Calculated properties

With PET-MAD-S 1.6 (machine-learned potential), we obtain for In$_2$GaSb$_2$Bi (Imm2, orthorhombic) a lowest optical-branch frequency at the BZ center (negative for an imaginary mode) of 40.32 cm^-1. With HSE06@PBE, we obtain for a neutral O vacancy (next to 3 Ga) in InGaZnO4 (R3m) (28-atom cell) a calculated largest spacing between adjacent energy levels near the Fermi level of 2.191 eV and a calculated HOMO-LUMO gap of 2.191 eV. When undoped InGaZnO4 (R-3m) is measured, the band gap is 3.5 eV (single crystal).